Computed values

InTe5Y6 (C2/m, no. 12) by r2SCAN+rVV10 -> interband ε2 (0.5 eV) 13, interband ε2 (0.75 eV) 4.1, interband ε2 (1 eV) 4.2, interband ε2 (1.25 eV) 7.0, interband ε2 (1.5 eV) 9.3, interband ε2 (2 eV) 9.1
Pd4Sc3Zn4 (Immm, no. 71) by r2SCAN -> energy of formation -0.61 eV/atom
BaAg2GeS4 (I222) by r2SCAN -> elastic constant (C11) 104 GPa, elastic constant (C12) 42.6 GPa, elastic constant (C13) 34.0 GPa, elastic constant (C22) 50.1 GPa, elastic constant (C23) 25.6 GPa, elastic constant (C33) 54.7 GPa
Au2BaLaZn2 (P-3m1, no. 164) by r2SCAN -> bulk modulus 56 GPa
Nb13Pt3 (Amm2) by r2SCAN -> resistivity times mean free path along worst axis 15.2 ×10⁻¹⁶ Ω m²
La4IrTe3 (Cmmm) by r2SCAN+rVV10 -> permittivity at 633 nm (ε1) 7.9, permittivity at 633 nm (ε2) 3.9
CsI6Pu (P-1, no. 2) by r2SCAN+U -> energy above hull 142 meV/atom, density 4.82 g/cm³
Ir6NiV (Fmmm, no. 69) by r2SCAN -> resistivity times mean free path along worst axis 8.78 ×10⁻¹⁶ Ω m²
Cd2Hg (I4/mmm, no. 139) by r2SCAN -> interband ε2 (0.5 eV) 39, interband ε2 (0.75 eV) 37, interband ε2 (1 eV) 24, interband ε2 (1.25 eV) 40, interband ε2 (1.5 eV) 38, interband ε2 (2 eV) 21
La2Pt3Zn2 (Cmcm) by r2SCAN (remark: metallic, and in good metals electrons carry most of the heat) -> bulk over shear modulus 4.86, longitudinal sound speed 3.44 km/s, transverse sound speed 1.38 km/s, mean sound speed 1.57 km/s, Debye temperature 169 K, minimum lattice thermal conductivity 0.45 W/(m K)
AlGa5Y (P4/mmm, no. 123) by r2SCAN -> electrons per atom (filled shells, Y 4d) 2.5, band centre from the Fermi level (filled shells, Y 4d) -2.50 eV, electrons per atom (filled shells, Ga 4s) 1.1, band centre from the Fermi level (filled shells, Ga 4s) -5.96 eV, electrons per atom (filled shells, Ga 4p) 1.9, band centre from the Fermi level (filled shells, Ga 4p) -3.28 eV
ZnGa (Cmcm) by r2SCAN -> unscreened plasma energy of free electrons 9.26 eV, least unscreened plasma energy over polarisations 8.28 eV, lowest plasmon 13.30 eV, plasmonic quality −ε1/ε2 at 633 nm 1.1, sunlight absorbed by an opaque piece 16 %, daylight through a 10 nm film 8 %
BaCe2O6Sr (P2_1/m, no. 11) by r2SCAN shifted to the HSE06 gap -> onset of direct absorption at 1 per μm 4.42 eV, calculated onset above band gap 0.25 eV, onset of direct absorption at 10 per μm 4.61 eV, direct absorption at 589 nm 0.00 per μm, efficiency of an ideal solar cell 0.5 μm thick by direct absorption 0.0 %
GaMg (I4_1/a, no. 88) by r2SCAN -> electrons per atom (filled shells, Ga 4s) 1.3, band centre from the Fermi level (filled shells, Ga 4s) -6.49 eV, electrons per atom (filled shells, Ga 4p) 2.9, band centre from the Fermi level (filled shells, Ga 4p) -3.12 eV
Cs2Lu2SSb2 (I4/mmm, no. 139), antimony-121 Mössbauer spectra by r2SCAN+rVV10 -> isomer shift against InSb (Sb) 1.10 mm/s, quadrupole coupling (Sb) 3.27 mm/s, field gradient Vzz (Sb) -7.47 ×10²¹ V/m², field gradient's asymmetry (Sb) 0.00
AgP10 (P-1, no. 2) by r2SCAN+rVV10 -> elastic constant (C11) 47.6 GPa, elastic constant (C12) 11.2 GPa, elastic constant (C13) 6.5 GPa, elastic constant (C22) 50.1 GPa, elastic constant (C23) 29.0 GPa, elastic constant (C33) 103 GPa
AgAlAu14 (P4/mmm, no. 123) by r2SCAN -> unscreened plasma energy of free electrons 7.11 eV, least unscreened plasma energy over polarisations 7.01 eV, plasmonic quality −ε1/ε2 at 633 nm 3.5, sunlight absorbed by an opaque piece 21 %, daylight through a 10 nm film 57 %, width of hyperbolic range 0.00 eV
BaO6UZr (P-31c, no. 163) by r2SCAN -> mean Bader charge (Ba) 1.70 e, mean Bader charge (U) 2.96 e, mean Bader charge (Zr) 2.63 e, mean Bader charge (O) -1.21 e
Cl6CuKV (C2, no. 5) by HSE06 -> calculated band gap 2.48 eV
Cs2GeOSeS (C2/m) by r2SCAN+rVV10 -> energy of formation -1.41 eV/atom
ClF6O2Sb (P2/c, no. 13) by r2SCAN+rVV10 -> bulk over shear modulus 1.76, longitudinal sound speed 3.14 km/s, transverse sound speed 1.78 km/s, mean sound speed 1.98 km/s, Debye temperature 246 K, minimum lattice thermal conductivity 0.64 W/(m K)
ordered TaTe1.5Se0.5 (P-6m2, no. 187) by r2SCAN+rVV10 -> plasma frequency 2.06 eV, rms Fermi velocity 3.13 ×10⁵ m/s, resistivity times mean free path 38.6 ×10⁻¹⁶ Ω m², lowest plasma frequency 1.04 eV, highest plasma frequency 2.41 eV, resistivity times mean free path along best axis 27.6 ×10⁻¹⁶ Ω m²
C8H2Mn2O6 (R-3, no. 148) by r2SCAN+rVV10 -> field gradient Vzz (Mn) 8.29 ×10²¹ V/m², field gradient's asymmetry (Mn) 0.25, quadrupole coupling size (Mn) 66.1 MHz, highest NQR line (Mn) 19.6 MHz, field gradient Vzz (H) 2.87 ×10²¹ V/m², field gradient's asymmetry (H) 0.06
Ba2CoCuN (P4/mmm, no. 123) by r2SCAN -> electrons per atom (filled shells, N 2p) 4.5, band centre from the Fermi level (filled shells, N 2p) -3.90 eV